| formula | theory | remark | result | experiment |
|---|---|---|---|---|
| Y2O3(110) with a Ga(010) overlayer | r2SCAN+rVV10 with HSE06 band edges | - | electron barrier 1.79 eV | - |
| Ag on Ge(111) | r2SCAN with HSE06 band edges | - | electron barrier 0.671 eV; hole barrier -0.0180 eV | Ag on Ge: Schottky barrier for electrons = 0.56 eV (n-type, capacitance-voltage) |
| Fm-3m Al(110) on Fm-3m Li2S(110), fit 4 | r2SCAN+rVV10 with HSE06 band edges | this method failed a lab check: a barrier's change between two metals on one substrate | electron barrier 1.16 eV; hole barrier 3.16 eV | - |
| AlF3(10−10) with a Cu(001) overlayer | r2SCAN+rVV10 with HSE06 band edges | - | electron barrier 2.40 eV | - |
| Ba3TiS5(001) with a Ni3P(100) overlayer | r2SCAN+rVV10 with HSE06 band edges | this method failed a lab check: a barrier's change between two metals on one substrate | electron barrier 0.797 eV; hole barrier 1.41 eV | - |
| P63/mmc MnSb(10-10) on I-42d CuAlS2(101) | r2SCAN+rVV10 with HSE06 band edges | this method failed a lab check: a barrier's change between two metals on one substrate | electron barrier 1.85 eV; hole barrier 1.29 eV | - |
| MgTe2(100) with a Cu2GeTe3(010) overlayer | r2SCAN+rVV10 with HSE06 band edges | this method failed a lab check: a barrier's change between two metals on one substrate | electron barrier 0.810 eV; hole barrier 0.933 eV | - |
| Fm-3m Ca(110) on Fd-3m CoAl2O4(110) | r2SCAN+rVV10 with HSE06 band edges | this method failed a lab check: a barrier's change between two metals on one substrate | electron barrier 1.66 eV; hole barrier 3.43 eV | - |
| GaPO4(10-10) with a LiPd(0001) overlayer, coincidence cell 3 | r2SCAN+rVV10 with HSE06 band edges | this method failed a lab check: a barrier's change between two metals on one substrate | electron barrier 0.646 eV; hole barrier 6.07 eV | - |
| MgTiO3(01-12) with a Ta2C(0001) overlayer | r2SCAN+rVV10 with HSE06 band edges | this method failed a lab check: a barrier's change between two metals on one substrate | electron barrier 0.910 eV; hole barrier 4.36 eV | - |
| trigonal La2O3(0001) with a Zr(0001) overlayer | r2SCAN+rVV10 with HSE06 band edges | this method failed a lab check: a barrier's change between two metals on one substrate | electron barrier 1.04 eV; hole barrier 4.23 eV | - |
| Ca/Ge(110) interface | r2SCAN with HSE06 band edges | - | electron barrier 0.561 eV; hole barrier 0.0918 eV | - |
| Co2Si/Ge(001) interface | r2SCAN with HSE06 band edges | - | electron barrier 0.634 eV; hole barrier 0.0187 eV | - |
| Rh(100)–ML WSSe (S side down) interface | r2SCAN+rVV10 with HSE06 band edges | this method failed a lab check: a barrier's change between two contacts, against spectra | electron barrier 0.782 eV; hole barrier 1.15 eV | - |
| RbTmO2(0001) with a TiN(100) overlayer | r2SCAN+rVV10 with HSE06 band edges | this method failed a lab check: a barrier's change between two metals on one substrate; 4f levels left out | electron barrier 4.32 eV; hole barrier 0.799 eV | - |
| Pt(110)–ML MoS2 interface | r2SCAN+rVV10 with HSE06 band edges | this method failed a lab check: a barrier's change between two contacts, against spectra | electron barrier 0.871 eV; hole barrier 1.21 eV | - |
| I4/mmm MoSi2(101) on P21/c As2Se3(010) | r2SCAN+rVV10 with HSE06 band edges | this method failed a lab check: a barrier's change between two metals on one substrate | electron barrier 1.16 eV; hole barrier 0.809 eV | - |
| TiSi2/SiGe(110) interface | r2SCAN with HSE06 band edges | - | electron barrier 0.691 eV; hole barrier 0.343 eV | - |
| ZnCN2(110) with a PtSn(10-10) overlayer | r2SCAN+rVV10 with HSE06 band edges | this method failed a lab check: a barrier's change between two metals on one substrate | electron barrier 2.82 eV; hole barrier 2.10 eV | - |
| BeAl2O4(101) with an In(101) overlayer, coincidence cell 2 | r2SCAN+rVV10 with HSE06 band edges | this method failed a lab check: a barrier's change between two metals on one substrate | electron barrier 3.59 eV; hole barrier 4.81 eV | - |
| Rh/Ge(111) interface | r2SCAN with HSE06 band edges | - | electron barrier 0.665 eV; hole barrier -0.0121 eV | Rh on Ge: Schottky barrier for electrons = 0.4 eV (300 K, n-type, highest reported value) |
| Ru(0001) on MgO(110) (rock salt structure) | r2SCAN+rVV10 with HSE06 band edges | - | electron barrier 3.13 eV | - |
| Pd2Si/AlAs(110) interface | r2SCAN with HSE06 band edges | this method failed a lab check: a barrier's change between two contacts on one III–V crystal; this method failed a lab check: a barrier's change between two nitrides or other such compounds on Si or Ge | electron barrier 1.03 eV; hole barrier 0.967 eV | - |
| CaF2(111) with a Rh(111) overlayer | r2SCAN+rVV10 with HSE06 band edges | - | electron barrier 4.12 eV | - |
| Pm-3m YPd3(100) on I-4 Cu2ZnGeTe4(001) | r2SCAN+rVV10 with HSE06 band edges | this method failed a lab check: a barrier's change between two metals on one substrate | electron barrier 0.0870 eV; hole barrier 0.302 eV | - |
| Ba2HfS4(001) with a LaTe(100) overlayer | r2SCAN+rVV10 with HSE06 band edges | this method failed a lab check: a barrier's change between two metals on one substrate | electron barrier -0.619 eV; hole barrier 2.24 eV | - |
| CoSi2/BeTe(001) interface | r2SCAN with HSE06 band edges | this method failed a lab check: a barrier's change between two contacts on one III–V crystal; this method failed a lab check: a barrier's change between two nitrides or other such compounds on Si or Ge | electron barrier 2.16 eV; hole barrier 0.245 eV | - |
| Ni2Si on InP(110) | r2SCAN with HSE06 band edges | this method failed a lab check: a barrier's change between two contacts on one III–V crystal; this method failed a lab check: a barrier's change between two nitrides or other such compounds on Si or Ge | electron barrier 0.210 eV; hole barrier 1.13 eV | - |
| RbLaO2(0001) with an Al(111) overlayer | r2SCAN+rVV10 with HSE06 band edges | this method failed a lab check: a barrier's change between two metals on one substrate | electron barrier 4.04 eV; hole barrier 0.703 eV | - |
| P6/mmm YGa2(0001) on P-31m SrSb2O6(10-11) | r2SCAN+rVV10 with HSE06 band edges | this method failed a lab check: a barrier's change between two metals on one substrate | electron barrier 0.222 eV; hole barrier 4.63 eV | - |
| RbErS2(0001) with a Ti5Si4(100) overlayer | r2SCAN+rVV10 with HSE06 band edges | this method failed a lab check: a barrier's change between two metals on one substrate; 4f levels left out | electron barrier 2.87 eV; hole barrier 0.297 eV | - |
| Sn(100) on LaOBr(001) (matlockite structure) | r2SCAN+rVV10 with HSE06 band edges | - | electron barrier 1.47 eV | - |